Simulation summary

Calculations on gaseous W(CO)2(NH3) (name: amminedicarbonyltungsten) with ωB97M-V//ωB97X-D3(BJ) yield a W 5d share of the orbital emptied by vertical ionization of 64 %, a O 2p share of the orbital emptied by vertical ionization of 20 %, a C 2p share of the orbital emptied by vertical ionization of 13 % and a root-mean-square radius of the orbital emptied by vertical ionization of 1.7 Å.